First-principles data

scheelite lutetium niobate(001) surface, film thickness 5.4 Å
functional: PBEsol
electron affinity χ: 3.2 eV

BaMgF4 (Cmc21), (010) surface, 14.6 Å film
functional: r2SCAN
electron affinity χ: 0.9 eV